Computed values

With r²SCAN on a learned potential's paths, we obtain for O migration by the vacancy mechanism in wurtzite ZnO (P63mc) (charge: -2, path: the easiest) a migration barrier of 1.35 eV.
With r²SCAN+rVV10 with HSE06 band edges, we obtain for a vacant S site in orthorhombic GeAsS (Pnna, no. 52) (in the growth that favours it most) (remark: further charges may be stable) a formation energy with Fermi level in mid gap of 1.30 eV.